compound & space group & case & theory & remark & result & experiment \\
\hline
BaCuSi & P2$_1$3 & - & PET-MAD-S 1.6 (machine-learned potential) & - & longitudinal acoustic velocity (polycrystalline average) 4.176 km/s; transverse elastic wave velocity in the polycrystal 2.213 km/s; Debye temperature Θ$_D$ from the average sound velocity 254.8 K & - \\
Ta$_8$Sn & I4/mmm & - & MS-B86bl & - & average DOS within approximately ±0.2 eV of the Fermi level 1.046 states/eV per atom & - \\
Pb$_5$STe$_4$ & C2/m & (0 1 0) slab, 9.0 Å thick & r2SCAN & - & calculated minimum direct energy gap 1.210 eV & - \\
GaAlAs2 & P-3m1 & - & HSE06 & doubtful: it includes the strain energy of another functional's geometry & formation energy per atom -0.1 eV atom⁻¹ & - \\
Pt$_8$NaNi$_{23}$ & P4/mmm & - & r2SCAN & - & a 7.293 Å; unit-cell parameter c 7.265 Å & - \\
Bi$_2$CuO$_4$ & P4/ncc & - & TASK & not the ground state & highest spin moment of any atom 0.596 Bohr magnetons & ordered moment 0.63 μB (for Cu, very low temperature) \\
SrH$_4$O$_2$Cl$_2$ & C2/c & substitutional Se impurity at the Cl site, 1 out of 8 & r2SCAN & doubtful: it includes the strain energy of another functional's geometry & substitution energy E$_{sub}$ 3.3 eV & - \\
CdZn$_3$S$_2$Se$_2$ & R3m & neutral vacant Cd site, supercell of 32 atoms & r2SCAN & - & average outward breathing displacement of the defect's nearest neighbours -0.151 Å; maximum displacement of a host atom from its unrelaxed position 0.166 Å & - \\
Al$_8$PAs$_6$Sb & Pmm2 & substitutional Si impurity at the P site, 1 out of 4 & r2SCAN & - & a 8.107 Å; cell parameter along the b axis 8.039 Å; unit-cell parameter c 5.747 Å; ⟨d$_{NN}$⟩ (dopant site, 4-fold coordination) 2.454 Å; relative change in volume per atom 0.389 % & - \\
Na$_2$LiRhH$_6$ & P-3m1 & neutral Li antisite on the Na site, vs. pure elements, 60 atoms/cell & r2SCAN+D3(BJ)-ATM & - & defect formation energy 0.0 eV & - \\
SrLaCuTe3 & P-1 & neutral Cu-on-La antisite, 36-atom cell, from the pure elements & r2SCAN & - & defect formation energy 5.9 eV & - \\
Hf$_2$PdAg$_3$ & P4mm & - & GAM & - & average DOS within approximately ±0.4 eV of the Fermi level 0.474 states/eV per atom & - \\
TaTi2O6 & P42/mnm & (001) surface, 4.5 Å film & r2SCAN & - & calculated E$_{gap}$ 1.0 eV & - \\
RuPd$_2$Pt$_6$ & Immm & - & PBEsol & doubtful & average DOS within approximately ±0.4 eV of the Fermi level 1.517 states/eV per atom; highest spin moment of any atom 0.735 Bohr magnetons; ΔE$_{mix}$ vs. I4/mmm RuPt$_8$ and I4/mmm RuPd$_8$ -13.49 meV atom⁻¹ & - \\
Ga$_2$Al$_2$NP$_3$ & Cm & (0 1 0) slab, 7.3 Å thick & TASK & - & calculated minimum direct energy gap 2.451 eV & - \\
WRu$_3$ & I4/mmm & (1 0 0) slab, 5.7 Å thick & AM05 & doubtful: it includes the strain energy of another functional's geometry & surface energy γ 3.7 J/m^2 & - \\
AgSeF5 & Cc & - & r2SCAN & - & VRH shear modulus G 6.07 GPa; Hill-averaged Young's modulus 16.26 GPa; polycrystalline Poisson's ratio ν (Hill average) 0.340 & - \\
Al$_2$VO$_5$ & Cmcm & (0 0 1) slab, 9.6 Å thick & N12 & - & ionization potential 5.2 eV & - \\
RuFeP$_4$ & P2/m & (1 1 0) slab, 12.2 Å thick & N12 & - & calculated E$_{gap}$ 0.0 eV & - \\
FeNi2S4 & I41/amd & Ge substituting for Ni, 1 in 8 & AM05 & - & average DOS within approximately ±0.4 eV of the Fermi level 0.568 states/eV per atom & - \\
Sr$_2$MgZn & R3m & substitutional Sn impurity at the Mg site, 1 out of 7 & rVV10 & - & average DOS within approximately ±0.4 eV of the Fermi level 0.920 states/eV per atom & - \\
Hf$_6$ZrCN$_6$ & R3m & - & r2SCAN & - & a 3.217 Å; unit-cell parameter c 55.24 Å & - \\
HfMo$_2$N$_3$ & P6$_3$22 & (10-10) slab, 8.7 Å thick & r2SCAN & - & calculated E$_{gap}$ 0.0 eV & - \\
Hf3Pd2NiGaAl2 & Amm2 & (010) surface, 18.2 Å film & PBEsol & - & average DOS within approximately ±0.2 eV of the Fermi level 0.512 states/eV per atom & - \\